Compound & Space group & Case & Functional & Remark & Result \\
\hline
alpha-aluminum oxide & No. 167 & Zr-Zr pair (Zr$_{Al}$–Zr$_{Al}$), charge 0, atom: O with 2 Al at 1.83 Å and 2 Zr at 2.17 Å, 2.2 Å from the defect & PBEsol ΔSCF on r2SCAN geometries & such values missed their lab check; the ground state's spin is unsure & O 1s binding energy shift with respect to the pristine bulk -0.38 eV \\
In-Ga-Zn oxide (amorphous, 2:3:1 metal atomic ratio) & - & hydroxyl's O at interstitial H (charge -1; with two electrons trapped on metals) & LAK ΔSCF on r2SCAN geometries & a learned potential made the glass; without the cell's charged background, about 0.2 eV higher per unit of positive charge; some sites may ionize in a larger cell; some sites aren't minima in HSE06; some sites include a lasting rearrangement of the glass; most sites are probably less stable than at charge +1 & mean O 1s core-level binding-energy shift over 34 sites (relative to the O mean in the defect-free film) 1.01 eV; O 1s binding energy minus its mean over O atoms in the defect-free film, lowest of 34 sites 0.03 eV; highest of 34 site-resolved oxygen 1s binding-energy shifts, with the oxygen mean in the defect-free film taken as zero 2.38 eV; mean shift in O 1s core-electron binding energy (ΔCEBE) across the 3 sites whose first coordination shell is 2 Ga, measured from the O average in the defect-free film 1.35 eV; chemical shift of the O 1s binding energy with respect to its average in the defect-free film, averaged over the 6 O atoms bound to 2 In and 1 Ga 1.54 eV; chemical shift of the O 1s binding energy with respect to its average in the defect-free film, averaged over the 4 O atoms bound to 2 In and 1 Zn 0.74 eV \\
clean Cu(100) & - & O atom (in OH; bonded to H, and to 4 Cu of the surface) of the adsorbed product of the step H2O → OH* + H* (H2O dissociates at a bond to H), areal coverage of 0.99 per square nanometer & RPBE ΔSCF on r2SCAN+rVV10 geometries & not checked against measurements; the product may have lower forms & XPS chemical shift of O 1s vs. O bonded to 2 H in H$_2$O(g) (adsorbate-free surface work function added) -4.14 eV \\
rhombohedral LAO & - & Mg-vacancy pair (Mg$_{Al}$–V$_{O}$), charge -1, atom: O with 1 Al at 1.85 Å, 1 Mg at 2.01 Å and 4 La at 2.48 to 2.84 Å, 2.0 Å from the defect & r2SCAN ΔSCF & such values missed their lab check & O 1s binding energy shift with respect to the pristine bulk -0.48 eV; O 1s initial-state CLS vs. defect-free bulk -0.43 eV; ΔE$_B$(O 1s) due to final-state effects (vs. the pristine host) -0.05 eV \\
orthorhombic Hf0.5Zr0.5O2 between TiN(111) electrodes with 5.6 more O per nm² & - & O atom (bonded to 2 Hf at 2.02 to 2.15 Å and 1 Zr at 2.03 Å; 3.1 Å from the defect's centre; 4.2 Å into the orthorhombic Hf0.5Zr0.5O2 from the electrode's outer plane that the polarization points away from) at Si on Zr's site (3.2 Å into the orthorhombic Hf0.5Zr0.5O2 from the electrode's outer plane that the polarization points away from) in a stack & r2SCAN ΔSCF & atoms' shifts narrowly missed their lab check; one small model of the interface; the oxide has a head-to-head domain wall & O 1s core-level shift relative to the same atom in the defect-free structure -0.55 eV \\
(101)-oriented α-cristobalite SiO$_2$ with a single-silanol surface concentration of 4.9 × 10¹⁴ cm⁻² & - & O atom (in C4FeO4; bonded to C; O-C 1.14 Å; one of 2 alike) of the adsorbed product of the step Fe(CO)5 → Fe(CO)4* + CO, areal coverage of 0.61 per square nanometer & r2SCAN ΔSCF on r2SCAN+rVV10 geometries & not checked against measurements; the product may have lower forms; less sure, as electrons probably drifted into a level that the hole pulls down & ΔBE O 1s vs. gaseous Fe(CO)$_5$ reference averaged over 5 O atoms bonded to C -0.88 eV; oxygen 1s shift, final-state (screening) part, relative to O bonded to C in gaseous Fe(CO)$_5$, averaged over 5 such atoms -0.69 eV \\
non-crystalline HfO$_2$ layer over a non-crystalline InGa$_3$Zn$_2$O$_8$ underlayer & - & O atom (bonded to 1 Ga at 1.98 Å and 3 Hf at 2.19 to 2.35 Å; 2.2 Å from the defect's centre; 1.4 Å into the amorphous HfO2 from the interface) at an O vacancy (charge +2; 2.0 Å into the amorphous HfO2 from the interface) in a stack & PBEsol ΔSCF on HSE06 geometries & atoms' shifts narrowly missed their lab check; one small model of the interface & O 1s core-level shift relative to the same atom in the defect-free structure 0.27 eV; initial-state component of the O 1s CLS vs. the same atom in the defect-free cell 0.43 eV; final-state (screening) contribution to the O 1s binding energy shift relative to the same atom in the defect-free structure -0.16 eV \\
amorphous HfO2 on monolayer WS2 & - & O atom (bonded to 4 Hf at 2.07 to 2.34 Å; 2.4 Å from the defect's centre; 6.1 Å into the amorphous HfO2 from the other interface) at an O vacancy (charge 0; 6.2 Å into the amorphous HfO2 from the interface) in a stack & r2SCAN ΔSCF on HSE06+D3(BJ) geometries & atoms' shifts narrowly missed their lab check; one small model of the interface & O 1s BE shift (reference: mean peak position inside the amorphous HfO$_2$, defect absent) 0.28 eV \\
a-InGaZnO$_4$ (low density, 5.53 g/cc) & - & O atom (neighbours Ga at 1.82 Å (which has 4 O), Zn at 1.91 Å (3 O), Zn at 2.04 Å (5 O); 3.03 Å from the defect) at an O vacancy holding one H (charge -1; as H on metal; the missing O was bonded to 3 In and 1 Zn; nearest metals Zn at 2.1 Å, In at 2.3 Å, In at 2.5 Å, In at 2.5 Å and In at 2.8 Å) & HSE06 ΔSCF on r2SCAN geometries & not checked against measurements; a learned potential made the glass; it may ionize in a larger cell; metals trap two of the electrons, and in HSE06 such forms are almost never as stable as charge +1; without the cell's charged background, about 0.2 eV higher per unit of positive charge & O 1s BE shift vs. mean O BE of the defect-free film -0.71 eV \\
β-Ga$_2$O$_3$($\bar{2}$01) capped with amorphous SiO$_2$ & - & O atom (bonded to 3 Si at 1.77 to 1.79 Å; 4.8 Å from the defect's centre; 4.2 Å into the amorphous SiO2 from the interface) at an O vacancy (charge +2; 1.3 Å into the amorphous SiO2 from the interface) in a stack & r2SCAN ΔSCF on HSE06 geometries & atoms' shifts narrowly missed their lab check; one small model of the interface; includes a wider rearrangement of the stack; atoms move off their sites & O 1s core-level shift relative to the same atom in the defect-free structure 2.50 eV \\
clean W(110) & - & O atom (bonded to 3 W of the surface) of the adsorbed product of the step OH* → O* + H* (earlier: OH is adsorbed alone), areal coverage of 0.88 per square nanometer & PBEsol ΔSCF on r2SCAN+rVV10 geometries & not checked against measurements; the product may have lower forms & XPS chemical shift of O 1s vs. O bonded to 2 H in H$_2$O(g) (adsorbate-free surface work function added) -4.23 eV \\
OH/H-terminated Ge(100)-(2×1) (one of each per dimer, all OH on the same side of the dimer row) & - & O atom (in HO4Ru; bonded to Ru, and to 2 Ge of the surface) of reacted RuO4 (turned into HO4Ru (with H from the slab, on Ge)), areal coverage of 0.78 per square nanometer & HSE06 ΔSCF on r2SCAN+rVV10 geometries & not checked against measurements; other products may be lower & O 1s binding energy shift relative to O bonded to Ru in gas-phase RuO$_4$ -3.89 eV \\
baddeleyite-type hafnia & - & Sc-Sc pair (Sc$_{Hf}$–Sc$_{Hf}$), charge 0, atom: O with 1 O at 1.49 Å, 1 Sc at 2.10 Å and 1 Hf at 2.23 Å, 2.1 Å from the defect & r2SCAN ΔSCF & such values missed their lab check & O 1s core-level shift relative to the same site in the perfect crystal 2.45 eV; O 1s core-level binding energy shift relative to the average over O sites in the perfect crystal 2.21 eV; initial-state component of the oxygen 1s XPS chemical shift, referenced to the same crystallographic site in the defect-free host 2.44 eV; screening contribution to the O 1s binding-energy shift with respect to the corresponding site in the pristine crystal 0.01 eV \\
hexagonal lanthana & No. 164 & F-Sr pair (F$_{O}$–Sr$_{La}$), charge 0, on the O site with 6 La at 2.73 Å, atom: O with 3 La at 2.33 to 2.42 Å and 1 Sr at 2.40 Å, 2.4 Å from the defect & r2SCAN ΔSCF & such values missed their lab check & O 1s core-level shift relative to the same site in the perfect crystal -0.13 eV; O 1s core-level binding energy shift relative to the average over O sites in the perfect crystal 0.01 eV; initial-state component of the oxygen 1s XPS chemical shift, referenced to the same crystallographic site in the defect-free host -0.17 eV; screening contribution to the O 1s binding-energy shift with respect to the corresponding site in the pristine crystal 0.04 eV \\
Hf0.5Zr0.5O2/SiO2 on Si(001) & - & O atom (bonded to 1 H at 0.97 Å, 1 Si at 1.68 Å and 1 Zr at 2.36 Å; bonded to the added H; 0.3 Å into the amorphous Hf0.5Zr0.5O2 from the SiO2/Hf0.5Zr0.5O2 interface nearest the channel's lower face) at interstitial H (charge +1; 1.0 Å into the amorphous Hf0.5Zr0.5O2 from the SiO2/Hf0.5Zr0.5O2 interface nearest the channel's lower face) in a stack & HSE06 ΔSCF & atoms' shifts narrowly missed their lab check; one small model of the interface & O 1s core-level shift relative to the same atom in the defect-free structure 3.26 eV \\
amorphous Ga-Zn-O with Ga:Zn = 1:1 & - & O atom (neighbours Ga at 1.86 Å (which has 4 O), Ga at 1.88 Å (4 O), Ga at 1.99 Å (5 O)), defect-free quenched configuration #6 & LAK ΔSCF on r2SCAN geometries & not checked against measurements; a learned potential made the glass & O 1s BE shift vs. mean O BE of the defect-free film 0.27 eV \\
a-SiO$_2$/a-InGaZnO$_4$ stack (model 2) & - & O atom (bonded to 1 O at 1.44 Å, 1 Ga at 1.92 Å and 1 In at 2.34 Å; 3.2 Å from the defect's centre; 2.3 Å into the amorphous InGaZnO4 from the interface) at a Ga vacancy with added H (charge 0; 1.3 Å into the amorphous InGaZnO4 from the interface) in a stack & PBEsol ΔSCF on HSE06 geometries & atoms' shifts narrowly missed their lab check; one small model of the interface; includes a wider rearrangement of the stack; atoms move off their sites & O 1s core-level shift relative to the same atom in the defect-free structure 1.03 eV; initial-state component of the O 1s CLS vs. the same atom in the defect-free cell 0.76 eV; final-state (screening) contribution to the O 1s binding energy shift relative to the same atom in the defect-free structure 0.27 eV \\
amorphous In-Zn-O with In:Zn = 1:2 & - & O atom (neighbours Zn at 2.00 Å (which has 4 O), In at 2.13 Å (5 O), In at 2.19 Å (6 O), In at 2.20 Å (5 O)), defect-free quenched configuration #4 & HSE06 ΔSCF on r2SCAN geometries & not checked against measurements; a learned potential made the glass & O 1s BE shift vs. mean O BE of the defect-free film 0.25 eV \\
Al2O3 on GaN(0001) & - & O atom (bonded to 4 Ga at 1.97 to 2.14 Å; 0.2 Å from the defect's centre; 1.6 Å into the GaN from the interface at the Ga face (0001) of GaN) at an N vacancy (charge +3; 1.5 Å into the GaN from the interface at the Ga face (0001) of GaN) in a stack & HSE06 ΔSCF & atoms' shifts narrowly missed their lab check; one small model of the interface; the glass has partly ordered; includes a wider rearrangement of the stack; atoms move off their sites & O 1s core-level shift relative to the same atom in the defect-free structure 1.20 eV \\
non-crystalline HfO$_2$ layer over a non-crystalline In$_3$GaZn$_2$O$_8$ underlayer & - & O atom (bonded to 3 In at 2.17 to 2.42 Å and 1 Hf at 2.21 Å; 5.0 Å from the defect's centre; 1.1 Å into the amorphous In3GaZn2O8 from the interface) at an O vacancy (charge 0; 0.1 Å into the amorphous HfO2 from the interface) in a stack & HSE06 ΔSCF & atoms' shifts narrowly missed their lab check; one small model of the interface & O 1s BE shift (reference: mean peak position inside the amorphous In$_3$GaZn$_2$O$_8$, defect absent) 0.05 eV \\
In-Ga-Zn oxide (amorphous, 1:1:2 metal atomic ratio) & - & O atom (neighbours Ga at 1.86 Å (which has 4 O), Zn at 1.94 Å (4 O), Zn at 2.01 Å (4 O), In at 2.32 Å (6 O)), defect-free quenched configuration #7 & r2SCAN ΔSCF & not checked against measurements; a learned potential made the glass & O 1s BE shift vs. mean O BE of the defect-free film 0.38 eV \\
clean Al(111) & - & O atom (bonded to 3 Al of the surface; one of 2 alike) of the adsorbed product of the step O2 → O* + O* (O2 dissociates at its O-O bond), areal coverage of 0.91 per square nanometer & r2SCAN ΔSCF on r2SCAN+rVV10 geometries & not checked against measurements; the product may have lower forms & XPS chemical shift of O 1s vs. O bonded to 2 H in H$_2$O(g) (adsorbate-free surface work function added) -4.84 eV; initial-state O 1s binding energy shift (vs. O bound to 2 H in gaseous H$_2$O, work function of the adsorbate-free surface added) 0.33 eV; final-state (FS) term of the O 1s CLS (ref. O bound to 2 H in H$_2$O gas, adsorbate-free surface WF added) -5.17 eV \\
amorphous Al2O3 on amorphous InGaZnO4 & - & O atom (bonded to 3 Al at 1.75 to 2.01 Å; 3.2 Å from the defect's centre; 3.0 Å into the amorphous Al2O3 from the interface) at an O vacancy with added S (charge +2; 5.6 Å into the amorphous Al2O3 from the interface) in a stack & r2SCAN ΔSCF on HSE06 geometries & atoms' shifts narrowly missed their lab check; one small model of the interface; includes a wider rearrangement of the stack & O 1s BE shift (reference: mean peak position inside the amorphous Al$_2$O$_3$, defect absent) 0.32 eV \\
monoclinic HfO$_2$(001) slab supported on non-crystalline SiO$_2$ & - & O atom (bonded to 3 Hf at 1.97 to 2.26 Å; 5.0 Å from the defect's centre; 2.0 Å into the monoclinic HfO2 from the interface) at a regular Si atom (as a self-trapping site) (charge -2; 1.4 Å into the amorphous SiO2 from the interface) in a stack & r2SCAN ΔSCF on HSE06 geometries & atoms' shifts narrowly missed their lab check; one small model of the interface; atoms move off their sites & O 1s core-level shift relative to the same atom in the defect-free structure -1.74 eV \\